Simulation summary

## h-BN [P63/mmc], Mg on B's site next to a vacancy of N, at the measured lattice, charge -1, spin 1/2, about Cs symmetry, nucleus: B with 3 N at 1.43 Å, 2.42 Å from the atom with the most spin
hybrid DFT (HSE06) results
remark: in a test radical the isotropic part was over 25% off the all-electron value
isotropic component of the boron-11 hyperfine interaction: 3.75 MHz
¹¹B anisotropic hyperfine constant b (A∥ = a + 2b): 3.08 MHz

## MgO, B_Mg–V_O, charge 0, spin 1/2, about Cs symmetry, nucleus: B with 2 O at 1.50 Å and 3 Mg at 2.48 to 2.51 Å, part of the defect and with the most spin
hybrid DFT (HSE06) results
remark: in a test radical the isotropic part was over 25% off the all-electron value
isotropic component of the boron-11 hyperfine interaction: 601 MHz
¹¹B anisotropic hyperfine constant b (A∥ = a + 2b): 30.6 MHz